crystal  case  theory  remark  result
the reaction CNH* → NH* + C* on Si-terminated IrSi(011) (axes b < a < c)  -  r2SCAN+rVV10//rev-vdW-DF2  the same calculation in rev-vdW-DF2 missed its lab check  activation energy (Ea) relative to the adsorbed reactant state 2.33 eV
silicon vacancy on the (11-20)-oriented surface of C40-structured TaSi2 with both Si and Ta in the terminating layer  non-reconstructed surface, lowest-γ termination  r2SCAN + transition-state theory with r2SCAN vibrations  this method missed its lab check on pure metals' adatoms; its lowest form is Si vacancy plus Si on Ta's site plus Ta on Si's site; this ideal face wouldn't be stable in equilibrium  lg D_defect (D in cm²/s, 300 °C, ⊥ [001]) -16.3; common logarithm of the surface mass-transport product δD (cm³/s) across [001] in stoichiometric material at 100 °C -47.4; common logarithm of the surface mass-transport product δD (cm³/s) across [001] in stoichiometric material at 300 °C -33.9; common logarithm of the surface mass-transport product δD (cm³/s) across [001] in stoichiometric material at 400 °C -30.1
Si(111):H with a single H on every topmost Si atom  C atom (in C9H24HfN3; bonded to 3 H and N; one of 3 alike) of the adsorbed product of the step Si-H* + Hf(NEtMe)4 → Si-Hf(NEtMe)3* + HNEtMe, at a coverage of 0.87/nm²  r2SCAN ΔSCF on r2SCAN+rVV10 geometries  its lab check passed, but had no case like this; the product may have lower forms  C 1s BE (vs. E_vac of the adsorbate-free surface, one-point calibration to experiment) 290.64 eV
gaseous Ti(NMe2)3(acac)  acac: acetylacetonato  PBE0-D3(BJ)  -  permanent electric dipole moment 2.55 D; HOMO energy level -5.65 eV; theoretical HOMO-LUMO energy gap 4.31 eV; vibrational zero-point energy 940.4 kJ mol⁻¹; S°(298 K) 677 J/(mol K); harmonic wavenumber of the most intense infrared absorption 1662 1/cm